* indium tungstate [Pbcn]: r2SCAN meta-GGA electric field gradient Vzz at In 1.11 ×10²¹ V/m², η of the EFG at In 0.11, magnitude of CQ(In) 20.7 MHz, highest zero-field quadrupole resonance frequency of the In nuclei 3.44 MHz
* ZrBi2F11 [Ibam]: r2SCAN meta-GGA electric field gradient Vzz at Bi -23.4 ×10²¹ V/m², η of the EFG at Bi 0.96, magnitude of CQ(Bi) 239 MHz, highest zero-field quadrupole resonance frequency of the Bi nuclei 36.7 MHz, electric field gradient Vzz at Zr 6.24 ×10²¹ V/m², η of the EFG at Zr 0.86
* Nb9Ni4Ge [I4/mcm]: r2SCAN meta-GGA electric field gradient Vzz at Ge 11.7 ×10²¹ V/m², η of the EFG at Ge 0.00, magnitude of CQ(Ge) 55.4 MHz, highest zero-field quadrupole resonance frequency of the Ge nuclei 9.24 MHz
* Zn4Ag2Y [I4/mmm]: r2SCAN meta-GGA electric field gradient Vzz at Y 0.86 ×10²¹ V/m², η of the EFG at Y 0.00, electric field gradient Vzz at Ag -4.01 ×10²¹ V/m², η of the EFG at Ag 0.00, electric field gradient Vzz at Zn -2.15 ×10²¹ V/m², η of the EFG at Zn 0.81
* LiAsF6·H2O [Imma]: r2SCAN meta-GGA electric field gradient Vzz at O -14.5 ×10²¹ V/m², η of the EFG at O 0.80, magnitude of CQ(O) 8.97 MHz, highest zero-field quadrupole resonance frequency of the O nuclei 2.45 MHz
* Nb3C2 [R-3c]: r2SCAN meta-GGA electric field gradient Vzz at Nb 8.29 ×10²¹ V/m², η of the EFG at Nb 0.80, magnitude of CQ(Nb) 64.1 MHz, highest zero-field quadrupole resonance frequency of the Nb nuclei 10.1 MHz, electric field gradient Vzz at C 0.33 ×10²¹ V/m², η of the EFG at C 0.00
* Ba3NiSb2O9 [P63mc]: r2SCAN+U electric field gradient Vzz at Ni 0.59 ×10²¹ V/m², η of the EFG at Ni 0.02, magnitude of CQ(Ni) 2.30 MHz, highest zero-field quadrupole resonance frequency of the Ni nuclei 1.15 MHz
* Ta2GaC [R-3m]: r2SCAN meta-GGA electric field gradient Vzz at Ta 6.35 ×10²¹ V/m², η of the EFG at Ta 0.05, magnitude of CQ(Ta) 487 MHz, highest zero-field quadrupole resonance frequency of the Ta nuclei 104 MHz, electric field gradient Vzz at Ga -14.8 ×10²¹ V/m², η of the EFG at Ga 0.02
* PdNi3Zr2HfAs4 [Pm]: r2SCAN meta-GGA electric field gradient Vzz at Hf -16.1 ×10²¹ V/m², η of the EFG at Hf 0.82, magnitude of CQ(Hf) 1312 MHz, highest zero-field quadrupole resonance frequency of the Hf nuclei 261 MHz
* Ba4Mg(CN2)4F2 [P21/c]: r2SCAN meta-GGA electric field gradient Vzz at Mg 0.45 ×10²¹ V/m², η of the EFG at Mg 0.39, magnitude of CQ(Mg) 2.18 MHz, highest zero-field quadrupole resonance frequency of the Mg nuclei 0.634 MHz, electric field gradient Vzz at F 0.85 ×10²¹ V/m², η of the EFG at F 0.25
* TaYbRa2O6 [Fm-3m]: r2SCAN meta-GGA electric field gradient Vzz at O 0.60 ×10²¹ V/m², η of the EFG at O 0.19, magnitude of CQ(O) 0.371 MHz, highest zero-field quadrupole resonance frequency of the O nuclei 0.111 MHz
* AuAgRhBa6 [P-31c]: r2SCAN meta-GGA electric field gradient Vzz at Ba -5.80 ×10²¹ V/m², η of the EFG at Ba 0.87, magnitude of CQ(Ba) 33.1 MHz, highest zero-field quadrupole resonance frequency of the Ba nuclei 18.5 MHz, electric field gradient Vzz at Rh 0.38 ×10²¹ V/m², η of the EFG at Rh 0.00
* KNiAu3C6N6 [P312]: r2SCAN meta-GGA electric field gradient Vzz at K 1.02 ×10²¹ V/m², η of the EFG at K 0.00, magnitude of CQ(K) 1.49 MHz, highest zero-field quadrupole resonance frequency of the K nuclei 0.747 MHz, electric field gradient Vzz at Ni -0.60 ×10²¹ V/m², η of the EFG at Ni 0.00
* NbIrSr2O6 [Fm-3m]: r2SCAN meta-GGA electric field gradient Vzz at Sr 0.00 ×10²¹ V/m², electric field gradient Vzz at Ir 0.00 ×10²¹ V/m², electric field gradient Vzz at Nb 0.00 ×10²¹ V/m², electric field gradient Vzz at O 7.10 ×10²¹ V/m², η of the EFG at O 0.00, magnitude of CQ(O) 4.40 MHz
* CuAgBaS2 [Cmme]: r2SCAN meta-GGA electric field gradient Vzz at Cu -8.99 ×10²¹ V/m², η of the EFG at Cu 0.33, magnitude of CQ(Cu) 47.8 MHz, highest zero-field quadrupole resonance frequency of the Cu nuclei 24.3 MHz, electric field gradient Vzz at S 3.74 ×10²¹ V/m², η of the EFG at S 0.47
* C14H8Cl4N2OS [P-1]: r2SCAN+rVV10 electric field gradient Vzz at O -15.3 ×10²¹ V/m², η of the EFG at O 0.02, magnitude of CQ(O) 9.47 MHz, highest zero-field quadrupole resonance frequency of the O nuclei 2.84 MHz, electric field gradient Vzz at S 20.3 ×10²¹ V/m², η of the EFG at S 0.79